Compound	Symmetry	Functional	Density of states N(E) averaged over approximately E_F ± 0.4 eV [states/eV per atom]	Largest atomic spin magnetic moment [μB]	expt.
hexagonal MnO	P-62m	r2SCAN meta-GGA	0.368	4.320	MnO (Fm-3m): ordered moment = 4.58 μB (for Mn)